When a surface Mg atom (bonded to 5 O, and to Cl of the adsorbate; 0.1 Å above the adsorbate-free surface's top heavy atom; one of 4 alike) beside intact adsorbed SiCl4 on bare MgO(100) (coverage 0.71 per nm²) is calculated with HSE06 ΔSCF on r²SCAN+rVV10 geometries (remark: its lab check passed, but had no case like this; a bond of the surface opens), the magnesium 2p3/2 core-electron binding energy shift (ΔCEBE) from the same level in the substrate is 0.91 eV. We ran HSE06 ΔSCF on r²SCAN+rVV10 geometries on a Mg atom (bonded to 10 C, and to O of the surface) of intact adsorbed Mg(EtCp)2 on α-cristobalite SiO2 (101) with silanol number αOH = 4.9 nm⁻² (single silanols) (coverage 0.61 per nm²) (remark: not checked against measurements) and found that its core-level Mg 2p3/2 binding-energy shift (relative to Mg bonded to 10 C in gaseous Mg(EtCp)2) is -0.27 eV.